DFT results

RPBE predicts that AlO$_6$Sc$_3$ (No. 146) (remark: doubtful) has a hole mass (harmonic mean over directions) of 1.450 m_e.

PBE predicts that Ba$_3$O$_9$Ti$_2$Zr (No. 25) (remark: doubtful) has a hole mass (harmonic mean over directions) of 1.374 m_e.